Computed values

Compound & Symmetry & Case & Method & Median free path (heat carriers) [nm] & Median speed (heat carriers) [km/s] & Median lifetime (heat carriers) [ps] \\
\hline
monoclinic Sr$_2$GeAsN & No. 11 & temperature: 600 K & DFT (r2SCAN) & 7.3 & 2.1 & 3.3 \\